Simulation summary

We ran r2SCAN-D4/SMD//B3LYP-D4 on HCl-mediated Ge–O bond scission in the SiGe model cluster Ge(SiH₃)₃-OH in water (3 further explicit waters, etchant at 1 mol/L, its parts already together, associative path) (remark: this method missed its lab check) and found that its ΔG‡ at 25 °C (maximum rise in G from the reactants or any prior minimum) is 32.9 kJ/mol and its log10(k_Eyring/s⁻¹) per bond at 25 °C with 1 mol/L pre-associated etchant is 7.0.